ScRuCuSn (F$\bar{4}$3m), at the lattice parameters of ScCoCuSn
functional: LDA
electronic DOS in a window of about ±0.2 eV centered on the Fermi energy: 0.656 states/eV per atom
average Fermi velocity: 4.313 10⁵ m/s

rhenium hexachloride (P$\bar{3}$1m), +1% biaxial strain parallel to (0001)
functional: TASK
magnetization M: 0.14 μ_B/atom

Mo$_{2}$NbSnS$_{8}$ (Amm2), uniaxially strained by -0.8% along [001]
functional: HSE06+D3(BJ)
calculated bandgap energy: 0.00 eV

ordered Sn$_{0.5}$Si$_{3.5}$Ge$_{3}$C (R3m), +0.8% biaxial strain parallel to (0001)
functional: r²SCAN
relative change in the (0001) interplanar spacing: -0.263 %

CrRuPd6 (P4/mmm)
functional: HSE03
remark: doubtful
magnetization M: 0.99 μ_B/atom

Mo$_{2}$WCo$_{3}$AlGe$_{2}$ (Pm)
functional: PET-OMat-S (machine-learned potential)
remark: without LO-TO splitting
highest-frequency Γ mode without LO–TO splitting: 399 cm-1

Ca$_{2}$TiO$_{3}$F$_{2}$ (P4/nmm)
functional: PBEsol0
calculated bandgap energy: 4.72 eV

TiCoNi$_{2}$ (P4/mmm)
functional: GGA-PBEsol
electronic DOS in a window of about ±0.2 eV centered on the Fermi energy: 0.780 states/eV per atom
average Fermi velocity: 2.069 10⁵ m/s
DOS spin polarization near E$_{F}$: -55.45 %
maximum spin magnetic moment on a single atom: 0.525 μB
E$_{MAE}$ (easy axis > 0): -0.001 meV per atom
magnetocrystalline anisotropy energy per unit volume (positive values favor an easy axis): -0.009 MJ/m³

CoNi$_{4}$ (I4/m), +3% [110]/[001] shear strain
functional: HISS
electronic DOS in a window of about ±0.2 eV centered on the Fermi energy: 0.252 states/eV per atom
DOS spin polarization near E$_{F}$: -22.02 %
maximum spin magnetic moment on a single atom: 2.229 μB

LaAgF$_{4}$ (P4/mmm)
functional: PET-MAD-S 1.6 (machine-learned potential)
single-crystal elastic constant C44: 15.19 GPa
VRH Poisson's ratio: 0.349
speed of sound (longitudinal, polycrystalline): 4.291 km/s
transverse acoustic velocity v$_{T}$ in polycrystalline form: 2.068 km/s
Debye temperature from elastic constants: 275.7 K

beta-manganese pyrovanadate, -2.4% biaxial strain parallel to (001)
functional: GAM
magnetization M: 0.91 μ_B/atom

W$_{2}$NiPt (I4/mmm)
functional: GGA-PBEsol
electronic DOS in a window of about ±0.4 eV centered on the Fermi energy: 0.815 states/eV per atom
E − E(Pmmm ordering): 12.09 meV per atom